4H-SiC (P6₃mc, No. 186), Cu_Si defect, in its lowest form at each charge / r²SCAN (remark: not checked against measurements) / trap level Et − Ev (−/2−) 1.71 eV / pressure coefficient of the energy separation from the VBM up to the (-1/-2) level 5 meV/GPa / linear pressure coefficient of E_CBM − ε(-1/-2) -3 meV/GPa
rhombohedral YOF (R-3m, No. 166), Si_O defect / HSE06 (remark: an unsure finite-size correction; the host's gap may be too narrow) / trap level Et − Ev (6+/2+) 3.98 eV / trap depth Ec − Et (6+/2+) 2.65 eV
wurtzite AlN (P6₃mc, No. 186), V_Al-Si_Al associate, in its lowest form at each charge / DD-r2SCAN (remark: not checked against measurements) / acceptor ionization energy (0/−) 2.57 eV / pressure coefficient of the energy separation from the VBM up to the (0/-1) level 3 meV/GPa / linear pressure coefficient of E_CBM − ε(0/-1) 41 meV/GPa
Cu on W's site in free-standing monolayer 2H-WS2 / r2SCAN+rVV10 (remark: such values missed their lab check) / trap level Et − Ev (+/0) 0.22 eV / donor ionization energy (+/0) 1.75 eV / defect level ε(+1/0) with respect to the vacuum level -5.73 eV / acceptor ionization energy (0/−) 1.21 eV / trap depth Ec − Et (0/−) 0.76 eV / defect level ε(0/-1) with respect to the vacuum level -4.74 eV
tetragonal BaTiO3 (P4mm), Ru on Ba's site / HSE06 (remark: the perfect host is probably unstable at 0 K; less sure for a partly filled d or f shell; a charge may not be stable; an unsure finite-size correction; the carriers may be the host's own; the host's gap is unsure) / trap level Et − Ev (6+/5+) 0.19 eV / trap depth Ec − Et (6+/5+) 3.18 eV
Si adatom defect in free-standing monolayer h-BN / r2SCAN+rVV10 + SOC (remark: such values missed their lab check) / trap level Et − Ev (2+/+) -1.63 eV / defect level ε(+2/+1) with respect to the vacuum level -7.67 eV / trap level Et − Ev (+/0) 0.73 eV / defect level ε(+1/0) with respect to the vacuum level -5.31 eV / acceptor ionization energy (0/−) 4.22 eV / defect level ε(0/-1) with respect to the vacuum level -1.82 eV
baddeleyite-type HfO₂, Nᵢ-Hᵢ associate, net spin 0 μB at charge +2 and 1 μB at charge +1, in a metastable form at charge +2 / HISS (remark: one charge is never the lowest (negative U); this method missed its lab check) / trap level Et − Ev (2+/+) 2.71 eV / trap depth Ec − Et (2+/+) 3.87 eV
CuAu-I ordered InGaAs₂ (P-4m2, No. 115), V_In-V_As associate, an ordered alloy, in its lowest form at each charge / r²SCAN (remark: not checked against measurements) / trap level Et − Ev (+/0) 0.00 eV / pressure coefficient of the energy separation from the VBM up to the (+1/0) level -11 meV/GPa / linear pressure coefficient of E_CBM − ε(+1/0) 107 meV/GPa
interstitial Mg in a-SiCN:H with 39 at.% H, mean over cells' lowest sites / r2SCAN+rVV10 on r2SCAN geometries (remark: not checked against measurements; the glass is a bond-switching model) / trap level Et − Ev (2+/0) 1.18 eV
hawleyite (CdS), Zn_Cd defect / DD-RSH-CAM (remark: a charge may not be stable) / trap level Et − Ev (2+/0) 0.16 eV / trap depth Ec − Et (2+/0) 2.52 eV
β-Si₃N₄ (P6₃/m, No. 176), Rhᵢ defect, net spin 2 μB at charge +1 and 1 μB at charge 0 / HSE06 / trap level Et − Ev (+/0) 3.13 eV / donor ionization energy (+/0) 2.63 eV
GeAsSe (Pnna, No. 52), Clᵢ defect / r2SCAN+rVV10 with HSE06 band edges (remark: a lower state may be missing) / trap level Et − Ev (+/−) 1.33 eV / trap depth Ec − Et (+/−) 0.94 eV